Task: estimate the r2SCAN+rVV10 result for a near-interface As-Ga3 dangling bond for HfO2 on GaAs(110) (1.2 Å into the GaAs from interface 2, the lower (110) face of GaAs against HfO2, total charge 0, reaction: among the atoms of As• + HCl, a step that breaks As-H, Hf-Cl and Hf-Cl and forms As-Cl, Hf-H and Hf-H) (remark: one path at one site in one model; a more direct path may be much lower; not checked against measurements).
Answer: ETS − E(DB⁰) − E(HCl, gas) 1.31 eV